Simulation summary

Within DFT-LDA, cubic rubidium triiodoplumbate [Pm-3m] is found to have a Poisson's ratio (Hill) of 0.328, an aggregate compressional wave velocity V_P of 2.585 km s⁻¹, a transverse acoustic velocity v_T in polycrystalline form of 1.309 km s⁻¹ and an elastic Debye temperature θ_D of 120.9 K.
Bi1 Ge2 S5 Sb1 [Cm] was studied in GGA-PBEsol, where its mean first-shell distance at the S site equals 2.737 Å.
Within DFT-LDA, Nb1 O8 Ti2 W1 [Immm] is found to have a volume per atom of 10.8 Å³ per atom.
ordered Sn0.2Si0.8C [P3m1] (uniaxial ε_[0001] = +2%, ε_⊥ = 0) was studied in GGA-PBEsol, where its calculated E_g equals 0.75 eV.